Simulation summary

| formula | space group | case | method | remark | result |
|---|---|---|---|---|---|
| copper(I) tetrachloroaluminate | No. 10 | ε_[100] = +2.4%, uniaxial | PBE+D3(BJ) | - | strain energy 0.586 meV per atom; uniaxial stress (+ tensile, − compressive) 0.515 GPa |
| ordered Sc0.5Al0.5N | No. 123 | -0.8% biaxial strain parallel to (100) | PBE+D2 | - | strain energy 2.209 meV per atom; direction-averaged in-plane stress σip (positive for tension) -4.196 GPa |
| Ga2AlSb3 | No. 156 | +2% biaxial strain parallel to (10-10), zero out-of-plane strain | PBEsol | - | strain energy 8.664 meV per atom; direction-averaged in-plane stress σip (positive for tension) 2.226 GPa |
| trimanganese tetraoxide | No. 43 | ε_[001] = -0.8%, uniaxial | PBEsol | - | strain energy 0.194 meV per atom; uniaxial stress (+ tensile, − compressive) -0.601 GPa |
| Cd2SO | No. 123 | -0.5% biaxial strain parallel to (110) | r2SCAN | - | strain energy 0.470 meV per atom; direction-averaged in-plane stress σip (positive for tension) -0.905 GPa |
| ordered InAs0.5Sb0.5 | No. 160 | ε_[1-100] = -1%, uniaxial | PBEsol | - | strain energy 0.467 meV per atom; uniaxial stress (+ tensile, − compressive) -0.512 GPa |
| FeCo3S8 | No. 148 | -2% biaxial strain parallel to (0001) | PBE | doubtful | strain energy 8.716 meV per atom |
| Hf2Si3C5 | No. 156 | +2% biaxial strain parallel to (11-20) | PET-OMAD-S+D3(BJ) (machine-learned potential) | - | strain energy 12.23 meV per atom; direction-averaged in-plane stress σip (positive for tension) 7.758 GPa |
| In2GaAlSb4 | No. 25 | ε_[010] = -2%, uniaxial | LDA | - | strain energy 2.837 meV per atom; uniaxial stress (+ tensile, − compressive) -1.465 GPa |
| MgCd2SeTe2 | No. 156 | ε_[1-100] = -2.4%, uniaxial | PET-OMat-S (machine-learned potential) | - | strain energy 2.402 meV per atom; uniaxial stress (+ tensile, − compressive) -0.943 GPa |
| Ge7Si | P3m1 | +3% biaxial strain in the (0001) plane | Tersoff (force field) | - | strain energy 22.18 meV per atom; direction-averaged in-plane stress σip (positive for tension) 5.048 GPa |
| ordered In0.75Al0.25N | No. 7 | +2% biaxial strain parallel to (001), zero out-of-plane strain | PBEsol | - | strain energy 11.08 meV per atom; direction-averaged in-plane stress σip (positive for tension) 6.455 GPa |
| In4GaP3Sb2 | R3m | +1.5% biaxial strain in the (0001) plane | PBEsol | - | strain energy 4.039 meV per atom; direction-averaged in-plane stress σip (positive for tension) 1.546 GPa |
| LN | No. 12 | ε_[010] = -0.5%, uniaxial | r²SCAN+rVV10 | - | strain energy 0.147 meV per atom; uniaxial stress (+ tensile, − compressive) -0.803 GPa |
| tetragonal perovskite BTO | - | -0.5% biaxial strain parallel to (100) | PBEsol | - | strain energy 0.506 meV per atom; direction-averaged in-plane stress σip (positive for tension) -1.278 GPa |
| La3Si2 | P4/mbm | -2.4% biaxial strain in the (001) plane, other dimensions held | SevenNet-l3i5 (machine-learned potential) | - | strain energy 15.05 meV per atom; direction-averaged in-plane stress σip (positive for tension) -3.731 GPa |
| W2MoCrN4 | P-3m1 | -1% uniaxial strain along [0001] | SevenNet-0 (machine-learned potential) | - | strain energy 1.823 meV per atom; uniaxial stress (+ tensile, − compressive) -5.754 GPa |
| Ga6AlP3As4 | No. 160 | ε_[11-20] = -1.5%, uniaxial | PET-OMat-S (machine-learned potential) | - | strain energy 1.731 meV per atom; uniaxial stress (+ tensile, − compressive) -1.681 GPa |
| Sr3ZrSn2O9 | No. 65 | -2% biaxial strain parallel to (010) | rigid-ion Morse (force field) | - | strain energy 11.56 meV per atom; direction-averaged in-plane stress σip (positive for tension) -6.945 GPa |
| tetragonal rutile stannic oxide | - | ε_[001] = -3%, uniaxial | LDA | - | strain energy 11.59 meV per atom; uniaxial stress (+ tensile, − compressive) -10.73 GPa |
| SnSi5Ge6 | P3m1 | +1.5% biaxial strain in the (0001) plane | SevenNet-l3i5 (machine-learned potential) | - | strain energy 4.276 meV per atom; direction-averaged in-plane stress σip (positive for tension) 1.916 GPa |
| rhombohedral BFO | No. 161 | -0.75% biaxial strain parallel to (0001) | SevenNet-l3i5 (machine-learned potential) | - | strain energy 1.173 meV per atom; direction-averaged in-plane stress σip (positive for tension) -1.941 GPa |
| Cd5S2SeTe2 | No. 160 | ε_[0001] = -0.75%, uniaxial | r2SCAN | - | strain energy 0.308 meV per atom; uniaxial stress (+ tensile, − compressive) -0.441 GPa |
| InGa4AlN6 | No. 8 | ε_[100] = -1%, uniaxial | LDA | - | strain energy 0.998 meV per atom; uniaxial stress (+ tensile, − compressive) -2.648 GPa |
| Pb2Bi2Se5 | No. 164 | +2% biaxial strain parallel to (0001) | rev-vdW-DF2 | - | strain energy 4.946 meV per atom; direction-averaged in-plane stress σip (positive for tension) 1.442 GPa |
| WAl4 | No. 87 | +2.4% biaxial strain parallel to (100) | SevenNet-0 (machine-learned potential) | - | strain energy 3.269 meV per atom; direction-averaged in-plane stress σip (positive for tension) 1.304 GPa |
| PtAgCuAl | Pmmm | +1.6% uniaxial strain along [010], other dimensions held | SevenNet-l3i5 (machine-learned potential) | - | strain energy 2.454 meV per atom; uniaxial stress (+ tensile, − compressive) 3.284 GPa |
| Ga2Al5As7 | C2 | +3% biaxial strain in the (100) plane | PET-OMat-S+D3(BJ) (machine-learned potential) | - | strain energy 14.82 meV per atom; direction-averaged in-plane stress σip (positive for tension) 3.364 GPa |
| Hf2TiVN4 | No. 99 | under uniaxial strain of -3.6% in the [100] direction, other dimensions fixed | PET-OMat-S (machine-learned potential) | - | strain energy 20.77 meV per atom; uniaxial stress (+ tensile, − compressive) -17.88 GPa |
| InAlPSb | R3m | -2% biaxial strain in the (0001) plane | PBEsol | - | strain energy 8.808 meV per atom; direction-averaged in-plane stress σip (positive for tension) -2.651 GPa |
| B1 lanthanum monotelluride | - | +0.75% biaxial strain parallel to (110) | PET-OMat-S (machine-learned potential) | - | strain energy 0.917 meV per atom; direction-averaged in-plane stress σip (positive for tension) 0.565 GPa |
| ordered Ge0.5Si0.5O2 | No. 113 | +1.2% biaxial strain parallel to (001) | PET-OMat-S (machine-learned potential) | - | strain energy 2.696 meV per atom; direction-averaged in-plane stress σip (positive for tension) 3.947 GPa |